{"compound": "bixbyite In2O3", "space_group": "Ia-3", "system": "Zr on In's site next to interstitial F, charge +1, spin 1/2, on the In site with 6 O at a mean 2.19 Å, about C1 symmetry, nucleus: In with 6 O at 2.11 to 2.33 Å, 2.33 Å from the atom with the most spin", "method": "DD-PBE0 on HSE06 geometries", "remark": "a lower, rearranged state exists; the isotropic part lacks core polarization", "Fermi contact hyperfine parameter a of ¹¹⁵In [MHz]": -38.0, "anisotropic ¹¹⁵In hyperfine interaction constant b (A∥ = a + 2b) [MHz]": -1.29}